Computed values

When Sr$_6$Mg$_{23}$Cd [Fm$\bar{3}$m, no. 225] is calculated with first-order quasi-harmonic phonons in HSE06 (with r2SCAN's k-mesh correction), the share of the positive part of the expansion at 300 K that modes with a negative Grüneisen parameter cancel, by HSE06 is 8 %.
When Si$_3$PON$_5$ [P1, no. 1] is calculated with first-order quasi-harmonic phonons in HSE06 (with r2SCAN's k-mesh correction), the share of the positive part of the expansion at 300 K that modes with a negative Grüneisen parameter cancel, by HSE06 is 30 %, the thermal expansion along a at 300 K by HSE06 is 0.2 10⁻⁶/K, the thermal expansion along b at 300 K by HSE06 is 0.2 10⁻⁶/K, the thermal expansion along c at 300 K by HSE06 is 1.7 10⁻⁶/K, the lowest thermal expansion in any direction at 300 K by HSE06 is -0.5 10⁻⁶/K and the highest thermal expansion in any direction at 300 K by HSE06 is 2.2 10⁻⁶/K.